DFT results

Compound  System  Method  Remark  ICOHP(S-Cu), mean for added S bonded to 4 Cu [eV]  avg. S-Cu bond order from ICOBI, added S on 4 Cu
bare Cu(100) following sulfur adsorption, 7.9 × 10¹⁴ cm⁻² S added  in-plane supercell area: 1.01 nm2  r2SCAN+rVV10  from a provisional projection  -2.01  0.28